Within r2SCAN+rVV10, SnAsBr (P3m1) is found to have a net moment of 0.00 μB/atom.

Ga2CaSe2Br2 (P3m1, no. 156) was studied in rev-vdW-DF2, where its net moment equals 0.00 μB/atom.